Computed values

VTaB2 (Cmcm); r2SCAN meta-GGA; net magnetic moment μ 0.00 μ_B/atom
ScLiCs2As2 (P-4m2); r2SCAN+rVV10; net magnetic moment μ 0.00 μ_B/atom
TiSi2B4H16F8 (F-43m); r2SCAN+rVV10; net magnetic moment μ 0.00 μ_B/atom
Nb2Se3 (P63/mmc); r2SCAN+rVV10; net magnetic moment μ 0.00 μ_B/atom
BaWS4 (Pnma); r2SCAN meta-GGA; net magnetic moment μ 0.00 μ_B/atom
Sc3Pt5Bi4 (P-43m); r2SCAN+rVV10; net magnetic moment μ 0.06 μ_B/atom
BeMoTi2 (P4/mmm); r2SCAN meta-GGA; net magnetic moment μ 0.00 μ_B/atom
Nb2AgSe4 (Cmce); r2SCAN meta-GGA; net magnetic moment μ 0.00 μ_B/atom
AlNi2Se4 (P-3m1); r2SCAN+rVV10 (remark: the magnetic order is undecided); net magnetic moment μ 0.12 μ_B/atom
MoGa7In8F32 (P-1); r2SCAN meta-GGA (remark: the magnetic order is undecided); net magnetic moment μ 0.06 μ_B/atom
GeOsS (P212121); r2SCAN+rVV10; net magnetic moment μ 0.00 μ_B/atom
AlPmO3 (Pnma); BEEF-vdW (remark: 4f moments left out); net magnetic moment μ 0.00 μ_B/atom
GaNaGe (P4/nmm); r2SCAN+rVV10; net magnetic moment μ 0.00 μ_B/atom
ScGdRb2O4 (P2/c); r2SCAN meta-GGA; net magnetic moment μ 0.00 μ_B/atom
AlGaO3 (P21/m); r2SCAN meta-GGA; net magnetic moment μ 0.00 μ_B/atom
VAl2Li2O5 (P-1); r2SCAN+U; net magnetic moment μ 0.00 μ_B/atom
Ni4CaO8 (P63/mmc); r2SCAN+U+rVV10; net magnetic moment μ 0.00 μ_B/atom
Cs3RbH2 (R-3m); r2SCAN+rVV10; net magnetic moment μ 0.00 μ_B/atom
SnSr3Se3S (R3m); r2SCAN+rVV10; net magnetic moment μ 0.00 μ_B/atom
Hg2Ta3Zr2C4 (P-3m1); r2SCAN meta-GGA; net magnetic moment μ 0.00 μ_B/atom
SnB2O4 (R-3); r2SCAN meta-GGA; net magnetic moment μ 0.00 μ_B/atom
Mn14AgS14I (I-4); HSE06 hybrid DFT; net magnetic moment μ 0.00 μ_B/atom
Ta2Hg2O7 (P3121); r2SCAN meta-GGA; net magnetic moment μ 0.00 μ_B/atom
LiSr2TiN3 (P4/nmm); r2SCAN meta-GGA; net magnetic moment μ 0.00 μ_B/atom
TlNaF4 (I41/amd); r2SCAN+rVV10; net magnetic moment μ 0.00 μ_B/atom
Nb2TiC2 (R-3m); r2SCAN meta-GGA; net magnetic moment μ 0.00 μ_B/atom
Ti3Cu3O8 (P4332); r2SCAN meta-GGA (remark: the magnetic order is undecided); net magnetic moment μ 0.00 μ_B/atom
SnP (P-3m1); r2SCAN+rVV10; net magnetic moment μ 0.00 μ_B/atom
ReMnO5 (P-1); r2SCAN meta-GGA; net magnetic moment μ 0.00 μ_B/atom
Hf11LiRb3Te24 (P-1); r2SCAN+rVV10; net magnetic moment μ 0.00 μ_B/atom
AlYBr6 (P-1); r2SCAN meta-GGA; net magnetic moment μ 0.00 μ_B/atom
Pa4Tl11NaF32 (Amm2); PBE0; net magnetic moment μ 0.00 μ_B/atom